compound, space group, case, method, remark, result
Mg₂HgSe₃, Cc, -, ensemble Monte Carlo (on r2SCAN's valleys corrected by HSE06), -, relative decrease in electron velocity between the peak-velocity field and twice that field 31 %; electron peak velocity v_peak 1.58 10⁷ cm/s; field required for 90% of maximum electron velocity 46 kV/cm; Monte Carlo electron mobility along the field 360 cm²/Vs; electric field at peak electron drift velocity 60 kV/cm; average carrier energy for electrons under a 100 kV/cm applied field 0.665 eV
Ni3Si, Pm-3m, -, r²SCAN, -, V/N 10.4 A^3/atom
Na5Zr2F13, C2/m, (110) surface, r²SCAN, -, surface energy σ 0.47 J m-2
Ni₅Si₃, P6₃/mcm, -, "phonons alone in r2SCAN, at 300 K", -, "r2SCAN electron mean free path at 300 K, including any spin-orbit correction 5.9 nm; r2SCAN electron-phonon resistivity at 300 K, SOC-corrected where applicable 31.14 micro-ohm cm"
TlYTe4, P4/nbm, -, HSE, -, "lattice thermal conductivity along the a axis at 300 K from the Boltzmann transport equation with HSE06 0.75 W/m-K; κ_ph,b (300 K, HSE06 BTE) 0.75 W/m-K; lattice thermal conductivity along the c axis at 300 K (BTE, HSE06) 0.22 W/m-K; cutoff MFP giving half of the total lattice thermal conductivity at 300 K by the BTE with the HSE06 hybrid functional 5.7 nm; mean phonon thermal conductivity κ_ph at 300 K for isotopically pure material (Boltzmann transport, HSE06) 0.58 W/m-K; relative weight of the four-phonon channel in the scattering of phonons that carry heat, from HSE06-based Boltzmann transport at 300 K 18.8 %"
Ti₆AuIn(221), Pm-3, -, GGA-PBEsol, -, vacuum work function 3.74 eV
Sc6Se2S, P21/c, -, r²SCAN, -, ΔE_f -1.24 eV/atom
Cd₄TeSe₃, I-42m, "temperature: 300, bands: hse06, carriers: electrons, doping: 19", "strained cells' levels (r2SCAN, without spin-orbit coupling)", -, CBM deformation potential E_def 4.2 eV
CsSmCdS₃, Cmcm, -, HSE, 4f levels left out, theoretical minimum vertical gap between the valence and conduction bands 3.67 eV
BaZn(BO₃)F, P-6, -, HSE, -, theoretical minimum vertical gap between the valence and conduction bands 6.10 eV
Hf₂RuAl₃(11-20), P6₃/mmc, -, GGA-PBEsol, -, surface energy σ 2.06 J m-2
B6O, R-3m, -, r²SCAN, -, magnetic moment 0.00 μ_B/atom
pyrochlore lutetium digermanate, -, -, r²SCAN, -, magnetic moment 0.00 μ_B/atom
Ho₄As₃S, I4/mmm, -, r²SCAN, -, V/N 23.2 A^3/atom
LaCu₂In₂, C2/m, -, r2SCAN+rVV10, -, ΔE_f -0.38 eV/atom
SrZnAsF, P4/nmm, -, r²SCAN, -, density ρ 5.35 g/cc; formation energy with respect to competing phases -18 meV/atom; crystal binding energy relative to isolated atoms 3.87 eV/atom